PbMnO(BO3) (Pnma) was studied in r2SCAN+U, where its NN B–O separation equals 1.36 Å, its NN Mn–O separation equals 1.89 Å and its NN Pb–O separation equals 2.37 Å.
Within r2SCAN+rVV10, Na4La3CeSe8 (R-3m) is found to have a NN Ce–Se separation of 2.99 Å, a NN La–Se separation of 3.01 Å and a NN Na–Se separation of 3.06 Å.